Simulation summary

- tetragonal (P42/nmc) Hf0.5Zr0.5O2 with Ga on 6.25% of the cation sites and F on 3.12% of the anion sites, stress-free, one quasi-random Hf15Zr15Ga2O62F2 cell: hybrid DFT (HSE06) (remark: not checked against measurements; the tetragonal cell is distorted, and is tetragonal only on average) shortest lattice parameter of the pseudocubic cell 5.069 Å, intermediate edge length of the pseudocubic cell 5.072 Å, longest pseudocubic lattice parameter 5.213 Å
- monoclinic (P21/c) Hf0.5Zr0.5O2 with La on 18.8% of the cation sites and compensating vacancies on 4.69% of the O sites, stress-free, one quasi-random Hf13Zr13La6O61 cell: r2SCAN+rVV10 (remark: not checked against measurements) shortest lattice parameter of the pseudocubic cell 5.232 Å, intermediate edge length of the pseudocubic cell 5.259 Å, longest pseudocubic lattice parameter 5.378 Å